Calculated properties

According to PET-OMAD-S (machine-learned potential), Ba7Sr [Fm-3m] has an enthalpy of mixing ΔH_mix with respect to pure Fm-3m strontium and Fm-3m barium of 3.662 meV atom⁻¹ and a νH of 0.217.